Calculated properties

crystal; space group; system; theory; remark; result
Si27C18O45H54 model of organosilicate glass (SiCOH) with a methyl-to-silicon ratio of 2:3; -; one CO2 molecule, at one cell's bottleneck, centred 2.02 Å from the nearest atom of the undisturbed glass, closest contact O to H 2.14 Å, at the transition state; r²SCAN+rVV10; the glass is a bond-switching model; "harmonic wavenumber of the guest with the glass held still (highest mode) 2420 cm-1; harmonic wavenumber of the guest with the glass held still (2nd highest mode) 1360 cm-1; harmonic wavenumber of the guest with the glass held still (3rd highest mode) 630 cm-1; harmonic wavenumber of the guest with the glass held still (4th highest mode) 620 cm-1; harmonic wavenumber of the guest with the glass held still (5th highest mode) 220 cm-1; harmonic wavenumber of the guest with the glass held still (6th highest mode) 130 cm-1"
gas-phase PH3⁺ formation via e⁻ + AlH2(PH3) → AlH2 + PH3⁺ + 2e⁻; -; -; PBE0-D3(BJ)//ωB97X-D3(BJ); not checked against measurements; thermochemical threshold energy at 0 K 10.40 eV
tetragonal magnesium fluoride; -; substitutional Zn on the Mg site; r²SCAN with HSE06 band edges; "a charge may not be stable; a further charge may be stable"; lowest stable charge -2 e
reaction Mo(CH2CHCH2)Cp(CO)2* → MoCp(CO)2* + CH2CHCH2* on Mo(111); -; -; optB88-vdW//rev-vdW-DF2; the same calculation in rev-vdW-DF2 missed its lab check; "activation barrier from the adsorbed reactant 0.21 eV; energy of the transition state relative to the gas-phase reactant -3.42 eV"
gas-phase dissociative ionization e⁻ + AsMe → As + CH3⁺ + 2 e⁻; -; -; PBE0-D3(BJ)//ωB97X-D3(BJ); not checked against measurements; thermochemical threshold energy at 0 K 12.41 eV
pristine (0001) facet of Co; -; ordered monolayer of the alkyne C14H26 (R-C≡CH → RCC* + ½ H2, R = dodecyl), 3.81 molecules per nm², 1 per cell; r²SCAN+rVV10 on rev-vdW-DF2 geometries; not checked against measurements; "reaction energy per molecule (from the uncoated surface and the gas, negative if favourable) -2.96 eV; work function of the uncoated surface 5.12 eV"
wurtzite AlN with Ca on 16.7% of the cation sites and Zr on 16.7% of the cation sites; -; (0001) film at -2% biaxial strain, one quasi-random Al32Ca8Zr8N48 cell; r²SCAN+rVV10; not checked against measurements; longitudinal sound speed along c at open circuit 8.60 km/s
clean (110) surface of tungsten; -; "reaction Hf(NMe2)4 → Hf(NMe2)3* + NMe2* (Hf(NMe2)4 = tetrakis(dimethylamido)hafnium) at a full inhibitor layer of p-toluidine (bound by toluidine → C7H8N* + ½ H2; 2.0 per nm²), 1.48 nm² cell"; r²SCAN+rVV10; "not checked against measurements; an unconfirmed saddle; the inhibitors move aside, over an unknown barrier"; "transition-state energy (relative to the separated reactants) 1.30 eV; activation barrier (from the adsorbed state) 2.28 eV; shift of the transition-state energy by the inhibitor (inhibited less uninhibited surface, each at its best site) 4.88 eV"
the reaction AlH(CH3)F* → Al(CH3)F* + H* on Al-terminated γ-TiAl(110); -; -; rev-vdW-DF2; -; "Al-H distance in the transition state (breaking bond) 1.95 Å; magnitude of the transition state's imaginary frequency (rigid slab) 32 cm-1; net Bader charge on the adsorbate in the transition state -1.10 e; zero-point correction to the forward barrier -0.03 eV"
hydrolytic cleavage of the gallium–antimony bond of the GaSb model compound GaCl2(H2O)-SbH2 by H3O⁺ in aqueous acid; -; 3 further explicit waters, etchant at 1 mol/L, hydrolysis; r²SCAN-D4/SMD//B3LYP-D4; "this method missed its lab check; the metal has fewer neighbors than in many solids, so may react far more easily than its film; the metal may hold too few waters; ωB97M-V's barriers on metals are below measured ones"; "Gibbs energy barrier at 25 °C (largest rise from the reactants or any minimum reached first) 78.1 kJ/mol; log10 of the Eyring rate per bond in s⁻¹ (25 °C, 1 mol/L of etchant) -0.9"
antimony-doped SiGe (F-43m) with a dopant concentration of 2.2×10²⁰ atoms/cm³ (0.926% of the germanium replaced); -; ordered alloy, periodic array of neutral dopants, at the undoped r2SCAN lattice, no spin-orbit coupling; LAK on r²SCAN geometries; not checked against measurements; "band velocity relative to the undoped band's (corrected for the array's band folding, at the Fermi surface) 0.93; spectral weight kept by the unfolded band (at the Fermi surface) 95 %; share of the band on Sb (at the Fermi surface) 2.7 %; share of the band on the replaced atom before doping (at the Fermi surface) 0.5 %"
gas-phase oxidative addition WCp2 + HCl → WHCp2Cl; -; -; ωB97M-V//ωB97X-D3(BJ); "this method missed its lab check on activation energies; strong spin-orbit coupling is left out"; activation enthalpy at 298 K (from separated reactants, triplet path) -12.0 kJ/mol
a-SiO2 (1.4 free OH nm⁻²); -; etch step (*O)3SiF + HCl(g) → (*O)2SiClF + *OH (HCl breaking the Si-O back bond), at the Si that starts bonded to F at 1.58, O at 1.62, O at 1.64 and O at 1.66 Å, whose 1.66 Å bond breaks, 1.45 nm² cell; r²SCAN+rVV10; "this method missed its lab check on barriers; one patch of a glass that a learned potential made; one site of one small amorphous model; the surface is metastable, as it has a lower form"; "activation barrier (from the adsorbed state) 0.78 eV; transition-state energy (relative to the separated reactants) 0.46 eV; reverse barrier 1.66 eV"
Cu at the hcp Ru Σ7(0001) twist boundary; -; 0.75 solute atoms per nm²; RPBE; the same calculation in r2SCAN missed its lab check; segregation energy from its most stable site in bulk Ru (negative if bound) (most stable site) -0.55 eV
tungsten disilicide (WSi2); I4/mmm, no. 139; Au impurity, rich limits set by the pure elements or spontaneous vacancies, ignoring other compounds; RPBE on r²SCAN geometries; "the same calculation in r2SCAN missed its lab check; may not be converged with the cell's size; this route is in doubt"; "equilibrium activation energy of diffusion by W vacancies, from its most stable site (W-rich) 10.56 eV; equilibrium activation energy of diffusion by Si vacancies, from its most stable site (W-rich) 2.13 eV; equilibrium activation energy of diffusion by W vacancies, from its most stable site (Si-rich) 8.28 eV; equilibrium activation energy of diffusion by Si vacancies, from its most stable site (Si-rich) 2.58 eV"
gaseous AlI; -; name: aluminium monoiodide; binary-encounter-Bethe (BEB) theory on Hartree-Fock orbitals with an ωB97M-V threshold; not checked against measurements; "peak total electron-impact ionization cross section 9.44 Å²; electron energy at the peak of the ionization cross section 48 eV"